First-principles data

Ge3Si2C (Imm2, no. 44)
functional: DFT-PBEsol
cell parameter a: 3.619 Å
b-axis lattice constant: 3.721 Å
unit cell dimension c: 15.82 Å

WMoS2Te2 (P3m1, no. 156), neutral Te monovacancy (next to 3 Mo), 24-atom supercell
functional: DFT (LDA)
total magnetization of the cell: 0.006 μ_B
maximum site-projected spin moment: 0.002 μ_B

Cu2ScN2Cl (11-20) surface (P-6m2, no. 187), 9.5 Å slab
functional: AM05
remark: doubtful: it includes the strain energy of another functional's geometry
γ_surf: 0.6 J/m^2

strontium hafnium oxide Sr2HfO4 (P42/ncm, no. 138), neutral O monovacancy (site 3 of 3), 28-atom simulation cell, with respect to the elemental phases
functional: DFT-PBEsol
E_f: 6.8 eV

intermetallic AgCuIn4 (I422, no. 97)
functional: DFT-PBE
formation energy per atom: 0.0 eV/atom

ZnCd3Se3S (Pm, no. 6)
functional: PET-OMat-S+D3(BJ) (machine-learned potential)
average volume per atom: 26 A^3/atom

zirconium tungsten carbide ZrWC2 (P-6m2, no. 187)
functional: DFT-PBEsol
average volume per atom: 11 A^3/atom

aluminum antimonide AlSb (Cmcm, no. 63), (110) face, 4.2 Å slab
functional: DFT-PBEsol
γ_surf: 0.4 J/m^2